Simulation summary

When a germanium dopant on a tin site in Sn6SiO8 in F-43m, no. 216 (x_Ge = 4.17%) is calculated with HSE06 (remark: doubtful: the cells may differ in a second way, such as a distortion that only some of them made, so their differences needn't come from the stated change), the calculated width of the largest electronic gap close to EF is 2.173 eV and the calculated energy separation between the highest filled and lowest empty states is 2.173 eV. When a gallium dopant on an aluminum site in Zr3Ta2AlC2 in P3m1, no. 156 (1 out of 4) is calculated with r²SCAN, the DOS within ~0.4 eV of EF is 0.593 states/eV per atom. We ran HSE06 on Ba2AlSiP in P2_1/m, no. 11 and found that its calculated band gap is 0.6 eV. We ran r²SCAN on the (110) NbCo4Al5 surface in P4/mmm, no. 123 (film thickness 6.0 Å) and found that its E_surf is 2.4 J/m^2. We ran HSE06 on the (010) TaWMo2 surface in Immm, no. 71 (film thickness 4.5 Å) and found that its vacuum work function is 4.6 eV. We ran SevenNet-0 (machine-learned potential) on Sr4Ni4Sn7Si in Cm, no. 8 and found that its Voigt–Reuss–Hill shear modulus is 16.70 GPa, its VRH-averaged elastic modulus E is 45.75 GPa, its max. Γ phonon freq. (computed cell) is 319.9 1/cm, its E_mix (ref. SrNiSi2 and SrNiSn2, both Cmcm) is 18.53 meV/atom, its Poisson's ratio (Voigt–Reuss–Hill average) is 0.370 and its longitudinal acoustic velocity (polycrystalline average) is 3.608 km s⁻¹. When a silicon dopant on an aluminum site in ScV2AlO6 in R3, no. 146 (1 out of 4) is calculated with PBEsol, the DOS within ~0.4 eV of EF is 0.448 states/eV per atom, the spin polarisation near the Fermi level is 98.45 %, the net spin magnetisation per cell is 17 μB and the largest local magnetic moment (spin contribution) is 1.710 μB. We ran PBEsol on Hf3Mn2Fe in P4/mmm, no. 123 and found that its magnetic moment per atom is 0.2 μ_B/atom.